a-InGaZnO4 cooled at a rate of 3 × 10¹² K/s, Zn atom (bonded to 4 O; 3.12 Å from the defect) at an O vacancy (charge 0; the missing O was bonded to 1 Ga and 3 Zn; nearest metals Ga at 1.6 Å, Zn at 1.8 Å, Zn at 1.8 Å, Zn at 3.1 Å and Ga at 3.4 Å) by r²SCAN (remark: such values missed their lab check; a learned potential made the glass) => ⁶⁷Zn quadrupole coupling C_Q (eQV_zz/h) -27.7 MHz, EFG asymmetry parameter η 0.57